Computed values

amorphous-SiO2/mostly crystalline HfO2 interface with an oxide layer of Ca and Mg in a 75:25 ratio
functional: r2SCAN with HSE06's opening
remark: a learned potential made the glass
theoretical slab gap: 4.939 eV